First-principles data

Ca2MgSe3 (Immm, No. 71) by DFT (PBEsol) → refractive index at 193 nm 2.163, extinction coefficient at 193 nm 2.272, long-wavelength refractive index (mean over directions) 2.480
YAuO2 (R-3m) by HSE06 hybrid DFT (remark: doubtful: two programs disagree under PBEsol) → refractive index at 193 nm 1.634
LiAuO2 (C2/m, No. 12) by DFT (PBEsol) → refractive index at 193 nm 1.750, extinction coefficient at 193 nm 1.663, long-wavelength refractive index (mean over directions) 2.430
MgHgF4 (P4/mmm, No. 123) by DFT (PBEsol) → refractive index at 193 nm 1.718, extinction coefficient at 193 nm 0.352, long-wavelength refractive index (mean over directions) 1.712, birefringence (extraordinary less ordinary index) 0.021